Simulation summary

Ti2Ni2AlBi in I-42d
functional: r2SCAN shifted to the HSE06 gap
refractive index at 589 nm (E ⊥ c): 4.77
index of refraction for c-polarized light (589 nm): 4.17

Sr2MgCu4Si3 in P-4m2
functional: r2SCAN
average Sr Bader charge: 1.34 e
average Mg Bader charge: 1.48 e
average Cu Bader charge: -0.59 e
average Si Bader charge: -0.61 e

Cs2BaNp2O7 in I4/mmm, #139
functional: r2SCAN shifted to the HSE06 gap
n∞: 1.94
ε_inf: 3.78
refractive index at 589 nm: 1.99
static electronic birefringence: 0.055
Δn(589 nm): 0.051
Abbe number (νd): 28

MgFeVO4 in P41, #76
functional: r2SCAN+U
volume per atom: 11 Å³/atom

Eu3HgO in Pm-3m
functional: r2SCAN+rVV10
wavelength of the dip in reflectivity: 650 nm
reflectivity at the dip wavelength: 40 %

Mn2CrNpO8 in Cmm2, #35
functional: r2SCAN+U
volume per atom: 11 Å³/atom

Ca2MgRu2 in Immm, #71
functional: r2SCAN
n(Ru 4d) per atom summed over filled states: 7.9
mean energy of the filled ruthenium 4d states measured from the Fermi level: -1.87 eV

BiSnBS4 in P21, #4
functional: r2SCAN+rVV10 shifted to the HSE06 gap
refractive index at 589 nm nearly normal to the ab plane: 2.99
refractive index at 589 nm for light polarized at 10° to a: 3.09
refractive index for 589 nm light polarised parallel to the b-axis: 3.39

Mo2O3(PO4)2 in P21/m, #11
functional: r2SCAN
electron effective mass along the b axis: 3.9 m₀
me* at 17° from a: 9.4 m₀

Li2Pt3B in P4332
functional: r2SCAN
average Li Bader charge: 0.87 e
average Pt Bader charge: -0.66 e
average B Bader charge: 0.25 e

V2Ni9Zn in P4/mmm, #123
functional: r2SCAN
bare plasma frequency ωpl: 2.09 eV
rms Fermi velocity ⟨v_F²⟩^(1/2): 3.05 ×10⁵ m/s
λ × ρ0: 41.6 ×10⁻¹⁶ Ω m²
ħω_p,min: 1.93 eV
maximum Drude plasma frequency: 2.17 eV
product of bulk resistivity and mean free path (ρ0λ) along the optimal axis: 39.3 ×10⁻¹⁶ Ω m²

ErZn3P3 in P63/mmc, #194
functional: HSE06
remark: 4f levels left out
theoretical band gap Eg: 0.8 eV